Simulation summary

H-terminated (111) face of diamond, one H on every top C atom, ordered monolayer of the alkene C10H20 (C-H* + R-CH=CH2 → C-CH2CH2R*, R = octyl), 4.56 × 10¹⁴ molecules/cm², 1 per cell; rev-vdW-DF2 (remark: this kind of calculation missed its lab check); monolayer thickness d between the uppermost atoms of the uncoated substrate and of the molecules, neglecting H: 10.8 Å
amorphous In-Zn oxide (In:Zn = 1:1), O atom (neighbours Zn at 1.93 Å (which has 4 O), Zn at 1.94 Å (3 O), Zn at 2.15 Å (4 O), In at 2.22 Å (5 O); 2.66 Å from the defect) at an O vacancy holding one H (charge +1; as H on metal; the missing O was bonded to 1 In and 3 Zn; nearest metals In at 1.8 Å, Zn at 2.1 Å, Zn at 2.3 Å, Zn at 3.1 Å and Zn at 3.3 Å); r2SCAN ΔSCF (remark: not checked against measurements; a learned potential made the glass; includes a lasting rearrangement of the glass; without the cell's charged background, about 0.2 eV higher per unit of positive charge); O 1s XPS binding energy shift vs. the mean over O atoms in the defect-free film: 0.15 eV
wurtzite GaN in P63mc, B on Ga's site next to interstitial Be, charge 0, C1 but nearly Cs symmetry, local vibrational mode: the 2nd highest of 13; r²SCAN; ¹¹B→¹⁰B isotope shift of the harmonic frequency for the defect's B atom: 31.0 1/cm
monoclinic HfO2 in P21/c, Lu on Hf's site next to Sn on Hf's site, in its lowest form at each charge; HSE06 (remark: not checked against measurements); defect relaxation volume for q = 0: 7.5 Å³
amorphous Ga-Zn mixed oxide with a molar Ga-to-Zn ratio of 2:1, Zn atom (bonded to 3 O; to 4 O without the defect; 2.46 Å from the defect) at an O vacancy holding one H (charge +1; as H on metal; the missing O was bonded to 2 Ga and 2 Zn; nearest metals Ga at 1.7 Å, Ga at 2.2 Å, Zn at 2.5 Å, Zn at 2.5 Å and Zn at 2.9 Å); r²SCAN (remark: not checked against measurements; a learned potential made the glass; without the cell's charged background, about 0.2 eV higher per unit of positive charge; with the core hole its sign may differ); ΔE_B(Zn 1s, initial state) with respect to the pristine-film Zn average: 0.52 eV; Zn 1s BE shift (initial state only, same atom, defective minus pristine): 0.57 eV
gas-phase reaction MoCp2 + Si(NH2)4 → MoH(NHSi(NH2)3)Cp2, second reactant: a molecular model of an amino group; surface modeled: silicon nitride; ωB97M-V//ωB97X-D3(BJ) (remark: not checked against measurements); Δ_rG(100 °C, 1 bar): 21.5 kJ/mol
H abstraction from adsorbed AlH₃(N(CH₃)₃) to give adsorbed AlH₂(N(CH₃)₃) and adsorbed H on Mo(110) with 5.3 I nm⁻² preadsorbed, in-plane cell area 1.12 nm²; harmonic transition-state theory on optB88-vdW//rev-vdW-DF2 (remark: the same calculation in rev-vdW-DF2 missed its lab check on clean surfaces' barriers; it may split as it lands; may be too fast, as any rise to the separated fragments isn't counted); log10 k_fwd (s⁻¹) at 200 °C: 10.8; log10 k_fwd (s⁻¹) at 300 °C: 11.3; log10 k_fwd (s⁻¹) at 400 °C: 11.6
O-vacancy defect close to the Al₂O₃ (amorphous)/ZnO(11-20) heterointerface, distance from interface 2 into ZnO = 5.6 Å, 4 bonds to Zn; HSE06 (remark: one site in one model; this method missed its lab check); effective correlation energy U_eff at charge state +1: -0.54 eV
HfZrO₄ in Pc, No. 7, W_Hf–V_Hf center, polar orthorhombic phase, Hf and Zr in alternate (001) planes, charge -1, spin 1/2, about C1 symmetry, nucleus: Hf with 7 O at 2.02 to 2.29 Å, 3.26 Å from the atom with the most spin; PBEsol on HSE06 geometries (remark: this charge is never the stable one; the isotropic part lacks core polarization); Hf-177 isotropic HFCC: -3.33 MHz; ¹⁷⁷Hf anisotropic hyperfine parameter b (A∥ = a + 2b): -0.15 MHz
P-doped rutile TiO₂ (4 P on Ti sites and 1 Ti vacancy per 16 formula units), lowest-energy config. found, stress = 0, SG P1, ideal rutile axes, a ≤ b; GGA-PBEsol (remark: the same calculation in PBEsol on the r2SCAN+rVV10 structure missed its lab check; the rutile cell can't hold a distortion that may lower it); ion-clamped dielectric constant in the a direction: 4.89; electronic dielectric constant ε_∞ along b: 4.95; electronic (ion-clamped) permittivity along c: 5.56
cubic ZnSe, Pb_Zn, net spin moment: 1 μB for charge +1, 0 μB for charge 0; HISS; ΔQ (+1/0): 2.43 amu^½ Å; largest single-atom relaxation between charge states +1 and 0: 0.11 Å
a bilayer of α-In2Se3-type Al2Te3 (fourfold side down) on α-In2Se3-type Al2Te3 (fourfold side up) sliding from AcBbA BcCaB to AcBbA CaAbC stacking, sites lettered from the bottom, anions in capitals; LDA (remark: not checked against measurements; the LDA lacks long-range dispersion); E_b: 9.29 meV/Å^2
cubic BN, C_B–O_N center, charge -1, spin 1/2, about Cs symmetry, nucleus: N with 3 B at 1.48 to 1.49 Å, 2.32 Å from the atom with the most spin; HSE06; N_p↑ − N_p↓ in the atom's PAW sphere: 0.054 electrons
the reaction AlH2F* → AlH2* + F* on Al-terminated D023-ZrAl3(110); rev-vdW-DF2 (remark: this method missed its lab check); intrinsic activation energy of the surface step, from the adsorbed reactant: 0.51 eV; transition-state energy relative to the gas-phase reactant: -1.53 eV
gas-phase protolysis Ru(CH3)Cp(CO)2 + HCOOH → Ru(HCOO)(CH3)(CO)2 + CpH; PBE0-D3(BJ)//ωB97X-D3(BJ) (remark: the same calculation in ωB97M-V missed its lab check on transition metals' reaction enthalpies); enthalpy of reaction at 298 K: 97.2 kJ/mol
β-Si3N4(0001) with 6.0 Cl and 6.0 NH per nm², etch step (*N)2(*NH)SiCl + H2O(g) → (*N)2SiCl(OH)···*NH2 (H2O adding across the Si-N back bond (to *NH)), 1.50 nm² cell; rev-vdW-DF2//r2SCAN+rVV10 (remark: not checked against measurements); E_ads of the reactant (negative if bound): -0.15 eV; reaction energy ΔE at the best site identified (product minus isolated reactants): 1.40 eV
GaP:Cd (F-43m, N_Cd = 7.7×10²⁰ cm⁻³, 3.12% of Ga sites), periodic charge-neutral doping, pristine r2SCAN lattice constants, SOC not included; LAK on r2SCAN geometries (remark: the same calculation in HSE06 missed its lab check); calculated hole-induced band gap change in the pristine host (jellium model, equal carrier density): 0.021 eV; conductivity effective mass of the undoped host with an equal hole concentration in jellium: 0.489 m0; bare plasma energy of the undoped host with the same number of holes in jellium: 1.48 eV
amorphous InGaZnO₄, O atom (bonded to 1 In, 1 Ga and 1 Zn; 3.30 Å from the defect) at an O vacancy (charge +2; the missing O was bonded to 1 In, 1 Ga and 2 Zn; nearest metals Zn at 2.2 Å, Zn at 2.4 Å, Ga at 2.5 Å, In at 2.6 Å and Ga at 3.5 Å); HSE06 on r2SCAN geometries (remark: such values missed their lab check; a learned potential made the glass; the sign means little, as η is near 1); oxygen-17 quadrupolar coupling C_Q: 5.35 MHz
a-In–Ga–Zn–O with cation ratio In:Ga:Zn = 1:4:1, no defects, quench #4; HSE06 ΔSCF on r2SCAN geometries (remark: such values missed their lab check; a learned potential made the glass); Δ[E_B(O 1s) − E_B(In 3d)] (mean binding energies, relative to crystalline In₂O₃): 0.18 eV; Δ(ΔBE) vs. crystalline β-Ga₂O₃ (mean O 1s BE minus mean Ga 2p BE): -0.24 eV; Δ[E_B(O 1s) − E_B(Zn 2p)] (mean binding energies, relative to crystalline ZnO): -0.25 eV
baddeleyite (ZrO₂), Nᵢ, total magnetic moment 0 μB for q = +5 and 1 μB for q = +4, metastable configuration at q = +5; r²SCAN (remark: one charge is never the lowest (negative U); an unsure charge correction; one charge would lose its carrier to a band; the carrier changes its orbital on the way; the host also self-traps holes; from an extrapolated curve; such barriers missed their lab check, and real ones can be far lower); Marcus barrier for hole capture in charge state +4: 0.52 eV
surface reaction SiH₃Cl_ad → SiH₂Cl_ad + H_ad on Si-terminated WSi₂(112) (tetragonal phase) in the presence of 16.9 coadsorbed F per nm², in-plane cell area 1.24 nm²; harmonic transition-state theory on rev-vdW-DF2 (remark: this method missed its lab check on clean surfaces' barriers; the layer has a lower arrangement that the search missed; the barrier may be too high, as the path starts above the reactants' lowest state; the surface itself rearranges; the layer rearranges into a higher form than its reference, and a lower one may exist; may include a further rebuilding of the surface); common logarithm of the reaction probability per surface collision from the gas phase at 300 °C, layer blocking not included: -23.0
the reaction SiH3N(CH3)2* → SiH2N(CH3)2* + H* on Si-terminated TaSi2(10-12) precovered with 7.9 CH3O per nm², 1.53 nm² cell; harmonic transition-state theory on RPBE//rev-vdW-DF2 (remark: the layer has a lower arrangement that the search missed; the surface itself rearranges; counts from the reactant's rearranged layer; the top may be too high, as its layer is in a higher form than the reactant's; the search may have missed a lower arrangement of the layer; may include a further rebuilding of the surface; may be too fast, as any rise to the separated fragments isn't counted); common logarithm of the reaction probability per surface collision from the gas phase at 300 °C, layer blocking not included: -32.9
dimerized Si(100)-(2×1) with one terminal Si-F bond per dimer atom, etch step (*Si)2SiF2 + Br2(g) → (*Si)SiBrF2 + *SiBr (Br2 breaking the Si-Si back bond; once the site has reacted with 1 F2), simulation cell of 1.18 nm²; rev-vdW-DF2//r2SCAN+rVV10 (remark: r2SCAN+rVV10 missed its lab check on barriers; a lower path may exist); E_a (from the adsorbed state): 0.52 eV; ΔE‡ measured from the separated reactants: 0.28 eV; reverse activation energy: 1.56 eV; overall activation barrier ΔE‡ (largest uphill difference between any state and a subsequent one): 0.52 eV
ZrSSe (S-Zr-Se from the bottom) on GaSe bilayer in AbbA CaB stacking, stacking notation starts at the bottom, capitals mark anions, common in-plane lattice imposed on the layers; rev-vdW-DF2 (remark: not checked against measurements; sensitive to the choice of valence shells); interlayer sliding energy relative to the AbbA BcA registry: 15.33 meV per unit cell; d_int (distance between the layers' facing atomic planes): 3.137 Å
a single Bi adatom on monolayer WS2; HSE06+D3(BJ)//r2SCAN+rVV10 (remark: the same calculation in r2SCAN+rVV10 missed its lab check on metal adatoms); adsorption energy relative to the free atom (negative = bound): -0.523 eV
AlAs:Si (F-43m, [Si] = 1.4×10²¹ cm⁻³, 6.25% of the As sublattice), periodic charge-neutral doping, pristine r2SCAN lattice constants, SOC not included; r²SCAN (remark: not checked against measurements); energy shift of the top of the valence band on doping, with the cores of the host atoms lined up: 0.247 eV; unfolded spectral weight of the valence band maximum: 85 %; Si share of the VB edge: 12 %; CBM energy of the doped crystal relative to the pristine CBM, after alignment at the host cores: 0.069 eV; unfolded weight at the conduction band edge E_c: 99 %; atom-projected weight of Si at the conduction band edge E_C: 2.0 %
cubic PtAl₂ in Fm-3m, No. 225, substrate-free layer, 0.63 nm thick, parallel to the (110) plane, 3-monolayer film, J ∥ [1-10], 300 K; PBEsol on rescaled r2SCAN geometries (remark: not checked against measurements); ballistic conductance normalised to width: 5.89 G₀/nm; ballistic conductance per unit area: 0.729 ×10¹⁵ S/m²; ratio of ballistic conductance per cross-sectional area to that of the bulk: 0.820; relative conductivity σ/σ_bulk (constant-τ approximation, same τ for both): 0.595
zinc-blende SiGe in F-43m, Ta on Si's site, an ordered alloy, charge 0, spin 1/2, about D2d symmetry, nucleus: Ge with 3 Si at 2.39 to 2.40 Å and 1 Ta at 2.53 Å, 2.53 Å from the atom with the most spin, mean of 4 alike; HSE06; N↑ − N↓ in the atom's Voronoi cell: 0.015 electrons; integrated s spin density inside the atomic PAW sphere: -0.004 electrons; N_p↑ − N_p↓ in the atom's PAW sphere: -0.015 electrons; integrated d spin density inside the atomic PAW sphere: 0.007 electrons
unsupported 6-cation-layer (111) slab cleaved from ferroelectric o-HfO₂ (Pca21), polar axis c, with 1 × (OH⁻ added on the positive face and H⁺ added on the negative face), doped with 1 Ti for Hf per 45 Å² cell, dopants in the outermost cation layer at the polarization's positive face; one-shot HSE06 on r2SCAN+rVV10 orbitals and geometries (remark: not checked against measurements); ΔE_sol (host + rutile TiO₂ → doped host + monoclinic HfO₂): 0.065 eV per Ti
amorphous In-Ga-Zn oxide (In:Ga:Zn = 2:3:1), O atom (bonded to 2 Ga and 1 Zn; 2.38 Å from the defect) at an O vacancy (charge 0; the missing O was bonded to 2 In and 1 Ga; nearest metals Ga at 1.5 Å, In at 2.4 Å, In at 2.5 Å, Zn at 2.9 Å and Ga at 2.9 Å); r²SCAN (remark: not checked against measurements; a learned potential made the glass; with the core hole its sign may differ); ΔE_B(O 1s, initial state) with respect to the pristine-film O average: -0.07 eV; O 1s BE shift (initial state only, same atom, defective minus pristine): -0.02 eV
α-cristobalite SiO2(101) with 4.9 single silanols per nm², band of the O-H stretch of OH bonded to Ge (one mode per cell) at the reacting site before the step Ge-O-H* + HfCl4 → Ge-O-HfCl3* + HCl (earlier: GeCl4 binds at O-H and loses Cl as HCl, then H2O replaces the grafted group's Cl with OH, releasing HCl (three times)), 1.6 nm² cell; GGA-PBEsol (remark: not checked against measurements); infrared band strength per cell for out-of-plane polarisation: 68 km/mol
clean Si-Co-Si trilayer-terminated CoSi₂(111), O atom (bonded to Mo, and to Si of the surface) of intact adsorbed MoOCl4, at a coverage of 0.91/nm²; r2SCAN ΔSCF on r2SCAN+rVV10 geometries (remark: not checked against measurements; partly dissociated, with a bond stretched by over 18%; at best metastable, as a reacted form is lower); BE(O 1s) + Φ(adsorbate-free surface) − BE(O 1s, O bonded to Mo in MoOCl₄ gas): -3.98 eV; O 1s BE shift, initial-state part (adsorbate-free surface WF added, reference: O bonded to Mo in gas-phase MoOCl₄): -1.80 eV; O 1s BE shift due to final-state effects, referenced to O bound to Mo in MoOCl₄ vapor (WF of the adsorbate-free surface added to the BE): -2.18 eV